Within r²SCAN, a Zn atom (bonded to 6 O; 3.84 Å from the defect) at an O vacancy holding two H (charge 0; as two H on metals; the missing O was bonded to 1 In, 1 Ga and 2 Zn; nearest metals Ga at 1.8 Å, Zn at 2.0 Å, In at 2.2 Å, Zn at 2.3 Å and In at 3.6 Å) in a-InGaZnO4 model prepared by cooling at 270 K/ps (remark: such values missed their lab check; a learned potential made the glass) is found to have a ⁶⁷Zn C_Q of -15.0 MHz and a η_Q of 0.60.